Computed values

## GaBr2 in Cm
rev-vdW-DF2 results
hole eff. mass (directional harmonic avg.): 0.717 m_e